{"compound": "InAs (F-43m) with Sn on 3.12% of the As sites (5.6×10²⁰ cm⁻³)", "system": "periodic array of neutral dopants, at the undoped r2SCAN+rVV10 lattice", "method": "r²SCAN", "remark": "not checked against measurements", "spin-orbit correction to the Fermi level's depth below the valence band maximum of the undoped host with rigid bands at the same hole density [eV]": 0.095}
{"compound": "Zn2SnO4 (P4122) with substitutional In_Zn on 3.12% of Zn sites, 7.7×10²⁰ /cm³", "system": "ordered neutral dopant array, site with 6 oxygen neighbours, undoped r2SCAN cell, site symmetry 2", "method": "r²SCAN", "remark": "not checked against measurements; another form is close in energy, and other methods may prefer it", "spin-orbit correction to the Fermi energy measured from the conduction band minimum of the undoped host with rigid bands at the same electron density [eV]": 0.000}